Simulation summary

Q: What does r2SCAN meta-GGA give for the Σ5 (210)[001] symmetric tilt coincidence-site-lattice boundary in CsCl-type NiAl with S occupying the Ni site (substituting for Ni 0.3 Å from the boundary plane, one solute atom per 0.73 nm²) (remark: not checked against measurements)?
A: The segregation energy relative to a substitutional site in bulk NiAl (negative = favorable segregation) is -1.49 eV.